Calculated properties

[HSE06 on r2SCAN geometries] amorphous indium gallium oxide with an atomic In:Ga ratio of 1:1, O atom (bonded to 2 In and 1 Ga at 1.82 to 2.21 Å), sample 2, generated by quenching, no defect introduced (remark: such values missed their lab check; a learned potential made the glass): quadrupole coupling C_Q of ¹⁷O = 4.31 MHz
[r2SCAN] amorphous phase of In-Ga-Zn-O with 5:1:3 cation stoichiometry, O atom (of a hydroxyl; neighbours In at 2.21 Å (which has 6 O), In at 2.25 Å (5 O), In at 2.37 Å (6 O); H at 1.000 Å; 1.0 Å from the defect) at interstitial H (charge +1; as a hydroxyl; nearest metals Zn at 2.3 Å, In at 2.6 Å, In at 2.7 Å, In at 2.8 Å and In at 2.9 Å) (remark: such values missed their lab check; a learned potential made the glass): quadrupole coupling C_Q of ¹⁷O = -4.01 MHz, field-gradient asymmetry η = 0.26
[r2SCAN] amorphous In-Zn oxide (In:Zn = 1:1), O atom (bonded to 3 In and 1 Zn; 2.69 Å from the defect) at interstitial H (charge +1; as a hydroxyl; nearest metals In at 2.5 Å, In at 2.7 Å, In at 2.7 Å, Zn at 2.8 Å and Zn at 2.9 Å) (remark: such values missed their lab check; a learned potential made the glass; includes a lasting rearrangement of the glass): quadrupole coupling C_Q of ¹⁷O = 2.08 MHz, field-gradient asymmetry η = 0.83
[LAK on r2SCAN geometries] In2O3 in the amorphous phase, O atom (bonded to 4 In; 3.59 Å from the defect) at interstitial H (charge +1; as a hydroxyl; nearest metals In at 2.9 Å, In at 2.9 Å, In at 2.9 Å, In at 3.1 Å and In at 3.1 Å) (remark: such values missed their lab check; a learned potential made the glass): quadrupole coupling C_Q of ¹⁷O = 1.87 MHz
[r2SCAN] amorphous phase of In-Ga-Zn-O with 10:1:1 cation stoichiometry, O atom (bonded to 2 In and 1 Ga; 2.34 Å from the defect) at an O vacancy holding two H (charge +2; as one H on metal and a hydroxyl; the missing O was bonded to 2 In, 1 Ga and 1 Zn; nearest metals In at 2.1 Å, Zn at 2.2 Å, In at 2.2 Å, Ga at 2.4 Å and Ga at 3.7 Å) (remark: such values missed their lab check; a learned potential made the glass): quadrupole coupling C_Q of ¹⁷O = 4.37 MHz, field-gradient asymmetry η = 0.67
[HSE06 on r2SCAN geometries] amorphous phase of InGaZnO4 (270 K/ps quench), O atom (bonded to 2 Ga and 2 Zn; 3.93 Å from the defect) at an O vacancy (charge +2; the missing O was bonded to 2 In, 1 Ga and 1 Zn; nearest metals In at 2.3 Å, Zn at 2.5 Å, In at 3.0 Å, Ga at 3.3 Å and Ga at 3.4 Å) (remark: such values missed their lab check; a learned potential made the glass; includes a lasting rearrangement of the glass): quadrupole coupling C_Q of ¹⁷O = 3.40 MHz
[LAK on r2SCAN geometries] Ga2O3 in the amorphous phase, O atom (bonded to 4 Ga; 3.46 Å from the defect) at interstitial H (charge -1; as H on metal; nearest metals Ga at 1.6 Å, Ga at 2.5 Å, Ga at 2.6 Å, Ga at 2.8 Å and Ga at 3.7 Å) (remark: such values missed their lab check; a learned potential made the glass; usually not the lowest form at this charge; includes a lasting rearrangement of the glass): quadrupole coupling C_Q of ¹⁷O = 2.66 MHz
[HSE06 on r2SCAN geometries] amorphous In-Ga-Zn oxide (In:Ga:Zn = 3:1:1), O atom (of a hydroxyl; neighbours In at 2.07 Å (which has 5 O), In at 2.26 Å (7 O); H at 0.983 Å; 0.98 Å from the defect) at interstitial H (charge -1; as a hydroxyl; nearest metals In at 2.4 Å, In at 2.5 Å, In at 2.9 Å, Ga at 2.9 Å and Ga at 3.3 Å) (remark: such values missed their lab check; a learned potential made the glass; metals trap two of the electrons, and in HSE06 such forms are almost never as stable as charge +1): quadrupole coupling C_Q of ¹⁷O = 6.51 MHz, field-gradient asymmetry η = 0.64
[HSE06 on r2SCAN geometries] amorphous phase of In-Ga-Zn-O with 2:1:2 cation stoichiometry, O atom (neighbours Zn at 1.90 Å (which has 4 O), Zn at 2.05 Å (4 O), In at 2.14 Å (6 O); 2.98 Å from the defect) at an O vacancy (charge +2; the missing O was bonded to 1 In, 1 Ga and 1 Zn; nearest metals Zn at 2.3 Å, Ga at 2.7 Å, In at 3.0 Å, In at 3.1 Å and Ga at 3.4 Å) (remark: such values missed their lab check; a learned potential made the glass): quadrupole coupling C_Q of ¹⁷O = -3.29 MHz, field-gradient asymmetry η = 0.64
[HSE06 on r2SCAN geometries] amorphous In-Ga-Zn oxide (In:Ga:Zn = 1:1:2), O atom (bonded to 2 Ga and 1 Zn at 1.81 to 2.12 Å), defect-free, quenched sample 4 (remark: such values missed their lab check; a learned potential made the glass): quadrupole coupling C_Q of ¹⁷O = -4.90 MHz
[HSE06 on r2SCAN geometries] amorphous phase of In-Ga-Zn-O with 3:1:2 cation stoichiometry, O atom (bonded to 3 In and 1 Ga at 1.83 to 2.23 Å), sample 3, generated by quenching, no defect introduced (remark: such values missed their lab check; a learned potential made the glass): quadrupole coupling C_Q of ¹⁷O = 2.26 MHz
[HSE06 on r2SCAN geometries] amorphous phase of In-Ga-Zn-O with 1:2:1 cation stoichiometry, O atom (bonded to 1 In and 2 Ga; 3.09 Å from the defect) at an O vacancy (charge +2; the missing O was bonded to 1 In and 2 Ga; nearest metals Ga at 2.0 Å, In at 2.4 Å, Ga at 2.6 Å, Zn at 2.6 Å and In at 3.2 Å) (remark: such values missed their lab check; a learned potential made the glass; includes a lasting rearrangement of the glass): quadrupole coupling C_Q of ¹⁷O = 4.75 MHz